Calculated properties

monoclinic Ta<sub>4</sub>Nb<sub>5</sub>Pt<sub>2</sub> (#12) was studied in DFT (r2SCAN), where its plasma energy equals 3.79 eV, its rms Fermi velocity ⟨v_F²⟩^(1/2) equals 3.79 ×10⁵ m/s, its interconnect figure of merit ρλ equals 14.1 ×10⁻¹⁶ Ω m², its minimum plasma frequency equals 3.13 eV, its largest intraband plasma frequency equals 4.19 eV and its ρ<sub>0λ</sub> along the best axis equals 11.4 ×10⁻¹⁶ Ω m².